optB88-vdW//rev-vdW-DF2 run on Co/Si-terminated CoSi2(110) with adsorbed CCC (remark: the same calculation in rev-vdW-DF2 missed its lab check) finished: E_f (vs. CH4(g), H2(g)) = 5.49 eV
LC-ωPBE-D3(BJ)/SMD//B3LYP-D4 run on oxidation of the Si–Ge bond in SiGe (modeled by the cluster Si(OH)3-GeH3) by H2O2 combined with HF in aqueous solution, 3 more explicit waters, c(etchant) = 1 mol/L, etchant preassembled, oxidation in multiple steps (remark: this method missed its lab check; the change with temperature is unreliable; ωB97M-V's barriers for Ge and SiGe are far above those from measured etch rates) finished: log10 of the Eyring rate constant per bond (s⁻¹) at 80 °C and 1 M preassociated etchant = -5.9
r2SCAN run on iron interstitial in amorphous Al2O3, in the +2 charge state, mean over the most stable site of each cell (remark: this method missed its lab check; a learned potential made the glass) finished: distance from Fe to its nearest neighbor = 1.91 Å
ωB97M-V without VV10//ωB97X-D3(BJ) run on gaseous PtCl2(tmeda), name: dichloro(tetramethylethylenediamine)platinum (remark: not checked against measurements) finished: mean static electronic polarisability = 23.1 Å³